We ran PBEsol on LiAgF4 (lithium silver fluoride) (P21/c) and found that its shortest center-to-vertex distance in the Ag coordination polyhedron is 1.909 Å and its largest Ag–ligand distance in the first coordination shell is 1.928 Å.